DFT results

When In4S2Se3Te (Pm, monoclinic) is calculated with r2SCAN+D3(BJ), the ΔHf is -0.64 eV per atom. We ran DFT (PBEsol) on Fe2S3N (Cc, monoclinic) and found that its ΔHf is -0.39 eV per atom. We ran PET-OMat-S (machine-learned potential) on Fe2CoPd3 intermetallic (P2/m, monoclinic) and found that its ΔHf is -0.03 eV per atom. We ran r2SCAN+D3(BJ) on PdNO2F6 (Cmmm, orthorhombic) and found that its ΔHf is -0.94 eV per atom. When the indium scandium gallium nitride In2Sc3Ga2N7 (I4mm, tetragonal) is calculated with MS0 (remark: doubtful: it includes the strain energy of another functional's geometry), the ΔHf is -0.76 eV per atom. When Ba2SnAl intermetallic (R3m, rhombohedral) is calculated with DFT (PBEsol), the ΔHf is -0.39 eV per atom. We ran r2SCAN+D3(BJ) on C15H10Te2 (P-1, triclinic) and found that its ΔHf is 0.10 eV per atom. When ZrSeTe (C2/m, monoclinic) is calculated with optB88-vdW, the ΔHf is -1.17 eV per atom.